Simulation summary

compound	symmetry	theory	result
Ag8Zn2Ga	C2/m	r2SCAN meta-GGA	magnitude of the Ga quadrupole coupling constant 6.57 MHz; highest NQR transition frequency for Ga 3.32 MHz
BaMgPdSn₂	P4/nmm	r2SCAN meta-GGA	magnitude of the Mg quadrupole coupling constant 2.32 MHz; highest NQR transition frequency for Mg 0.697 MHz; principal EFG component V_zz at the Pd site -3.22 ×10²¹ V/m²; electric field gradient asymmetry η at the palladium nucleus 0.00; magnitude of the Pd quadrupole coupling constant 51.4 MHz; highest NQR transition frequency for Pd 15.4 MHz
ZrTi₂Rh₂In₃	Amm2	r2SCAN meta-GGA	magnitude of the Ti quadrupole coupling constant 20.7 MHz; highest NQR transition frequency for Ti 4.38 MHz; principal EFG component V_zz at the Rh site 8.39 ×10²¹ V/m²; electric field gradient asymmetry η at the rhodium nucleus 0.17
BaIrSb₂	R-3m	r2SCAN+rVV10	magnitude of the Sb quadrupole coupling constant 86.6 MHz; highest NQR transition frequency for Sb 26.0 MHz
K₂Na₂Eu₄Nb₂O₁₃	C2/c	r2SCAN meta-GGA	magnitude of the Na quadrupole coupling constant 1.82 MHz; highest NQR transition frequency for Na 0.917 MHz; principal EFG component V_zz at the Nb site 9.24 ×10²¹ V/m²; electric field gradient asymmetry η at the niobium nucleus 0.82; magnitude of the Nb quadrupole coupling constant 71.5 MHz; highest NQR transition frequency for Nb 11.3 MHz
Sc₄CoGa	C2/c	r2SCAN meta-GGA	magnitude of the Ga quadrupole coupling constant 30.6 MHz; highest NQR transition frequency for Ga 15.7 MHz
Mg₂CoO₄	Fd-3m	r2SCAN+U	magnitude of the Co quadrupole coupling constant 2.08 MHz; highest NQR transition frequency for Co 0.409 MHz; principal EFG component V_zz at the O site 5.46 ×10²¹ V/m²; electric field gradient asymmetry η at the oxygen nucleus 0.00; magnitude of the O quadrupole coupling constant 3.38 MHz; highest NQR transition frequency for O 1.01 MHz
Mg4IrGa	I4/mcm	r2SCAN meta-GGA	magnitude of the Ga quadrupole coupling constant 36.1 MHz; highest NQR transition frequency for Ga 18.1 MHz
Cs₃Rb₂ReO₆	C2/m	r2SCAN meta-GGA	magnitude of the Re quadrupole coupling constant 205 MHz; highest NQR transition frequency for Re 61.5 MHz
RuAsTe	P2₁/c	r2SCAN meta-GGA	magnitude of the As quadrupole coupling constant 157 MHz; highest NQR transition frequency for As 79.4 MHz; principal EFG component V_zz at the Te site -18.1 ×10²¹ V/m²; electric field gradient asymmetry η at the tellurium nucleus 0.14
CaPdAl₉	P6₃/mmc	r2SCAN meta-GGA	magnitude of the Pd quadrupole coupling constant 28.6 MHz; highest NQR transition frequency for Pd 8.58 MHz
RbCl₂F₈	C2/m	r2SCAN meta-GGA	magnitude of the Cl quadrupole coupling constant 117 MHz; highest NQR transition frequency for Cl 58.6 MHz
Sc₂MgO	R3m	r2SCAN meta-GGA	magnitude of the O quadrupole coupling constant 0.680 MHz; highest NQR transition frequency for O 0.204 MHz
K₂PdBr₄Cl₂	C2/m	r2SCAN+rVV10	magnitude of the Br quadrupole coupling constant 408 MHz; highest NQR transition frequency for Br 204 MHz; principal EFG component V_zz at the Cl site 25.9 ×10²¹ V/m²; electric field gradient asymmetry η at the chlorine nucleus 0.01; magnitude of the Cl quadrupole coupling constant 51.2 MHz; highest NQR transition frequency for Cl 25.6 MHz
La₂Mg₂Ni₁₅	R-3m	r2SCAN meta-GGA	magnitude of the Mg quadrupole coupling constant 10.6 MHz; highest NQR transition frequency for Mg 3.18 MHz
HfNbGa6	P4/mmm	r2SCAN meta-GGA	magnitude of the Nb quadrupole coupling constant 50.4 MHz; highest NQR transition frequency for Nb 8.40 MHz
LiNiPa₂S₅	Cmc2₁	r2SCAN meta-GGA	magnitude of the Ni quadrupole coupling constant 5.42 MHz; highest NQR transition frequency for Ni 2.88 MHz
CuSbSe₃	Cmc2₁	r2SCAN+rVV10	magnitude of the Sb quadrupole coupling constant 86.3 MHz; highest NQR transition frequency for Sb 24.6 MHz
CaVMoO6	Cc	r2SCAN+U	magnitude of the V quadrupole coupling constant 6.71 MHz; highest NQR transition frequency for V 1.43 MHz; principal EFG component V_zz at the Mo site 12.6 ×10²¹ V/m²; electric field gradient asymmetry η at the molybdenum nucleus 0.54; magnitude of the Mo quadrupole coupling constant 6.68 MHz; highest NQR transition frequency for Mo 1.91 MHz
La₂ScIr₄Si₃	P-4m2	r2SCAN meta-GGA	magnitude of the Sc quadrupole coupling constant 12.5 MHz; highest NQR transition frequency for Sc 2.67 MHz
SrGaWO₅	C2/c	r2SCAN+U	magnitude of the Ga quadrupole coupling constant 15.9 MHz; highest NQR transition frequency for Ga 8.16 MHz; principal EFG component V_zz at the W site -26.0 ×10²¹ V/m²; electric field gradient asymmetry η at the tungsten nucleus 0.41
Cu₂HfSn	P6₃/mmc	r2SCAN meta-GGA	magnitude of the Hf quadrupole coupling constant 50.0 MHz; highest NQR transition frequency for Hf 10.7 MHz; principal EFG component V_zz at the Sn site -3.39 ×10²¹ V/m²; electric field gradient asymmetry η at the tin nucleus 0.00
SrLaAuSe₂S	Cmcm	r2SCAN+rVV10	magnitude of the La quadrupole coupling constant 11.6 MHz; highest NQR transition frequency for La 2.26 MHz; principal EFG component V_zz at the Se site 20.7 ×10²¹ V/m²; electric field gradient asymmetry η at the selenium nucleus 0.06; principal EFG component V_zz at the S site -7.64 ×10²¹ V/m²; electric field gradient asymmetry η at the sulfur nucleus 0.95
ZrTi4Ni	P4/mmm	r2SCAN meta-GGA	magnitude of the Ni quadrupole coupling constant 10.9 MHz; highest NQR transition frequency for Ni 5.45 MHz
RbAlTiO₄	Pna2₁	r2SCAN meta-GGA	magnitude of the Al quadrupole coupling constant 1.48 MHz; highest NQR transition frequency for Al 0.410 MHz; principal EFG component V_zz at the Ti site 0.96 ×10²¹ V/m²; electric field gradient asymmetry η at the titanium nucleus 0.78; magnitude of the Ti quadrupole coupling constant 5.74 MHz; highest NQR transition frequency for Ti 1.15 MHz
Pd3GeAs	Pmc21	r2SCAN meta-GGA	magnitude of the As quadrupole coupling constant 67.8 MHz; highest NQR transition frequency for As 34.3 MHz
LiHgO	C2/m	r2SCAN+rVV10	magnitude of the O quadrupole coupling constant 5.34 MHz; highest NQR transition frequency for O 1.58 MHz
LaTaIr₂Al	I-4m2	r2SCAN meta-GGA	magnitude of the Ta quadrupole coupling constant 789 MHz; highest NQR transition frequency for Ta 169 MHz; principal EFG component V_zz at the Al site 0.52 ×10²¹ V/m²; electric field gradient asymmetry η at the aluminum nucleus 0.00; magnitude of the Al quadrupole coupling constant 1.86 MHz; highest NQR transition frequency for Al 0.558 MHz
CaReO4Cl·2H2O	Cmcm	r2SCAN meta-GGA	magnitude of the Re quadrupole coupling constant 263 MHz; highest NQR transition frequency for Re 71.2 MHz; principal EFG component V_zz at the H site 3.35 ×10²¹ V/m²; electric field gradient asymmetry η at the hydrogen nucleus 0.12; magnitude of the H quadrupole coupling constant 0.232 MHz; highest NQR transition frequency for H 0.181 MHz
MgTi₂Pt₄Zn	R-3m	r2SCAN meta-GGA	magnitude of the Ti quadrupole coupling constant 1.80 MHz; highest NQR transition frequency for Ti 0.386 MHz; principal EFG component V_zz at the Zn site -0.24 ×10²¹ V/m²; electric field gradient asymmetry η at the zinc nucleus 0.00; magnitude of the Zn quadrupole coupling constant 0.706 MHz; highest NQR transition frequency for Zn 0.212 MHz
HgGaAlS₄	I-4	r2SCAN meta-GGA	magnitude of the Al quadrupole coupling constant 1.54 MHz; highest NQR transition frequency for Al 0.461 MHz; principal EFG component V_zz at the S site -8.66 ×10²¹ V/m²; electric field gradient asymmetry η at the sulfur nucleus 0.35; magnitude of the S quadrupole coupling constant 14.5 MHz; highest NQR transition frequency for S 7.41 MHz
LaCuSnSe2S	Cmcm	r2SCAN meta-GGA	magnitude of the Cu quadrupole coupling constant 5.63 MHz; highest NQR transition frequency for Cu 3.04 MHz; principal EFG component V_zz at the Sn site -4.08 ×10²¹ V/m²; electric field gradient asymmetry η at the tin nucleus 0.64; principal EFG component V_zz at the Se site 3.22 ×10²¹ V/m²; electric field gradient asymmetry η at the selenium nucleus 0.51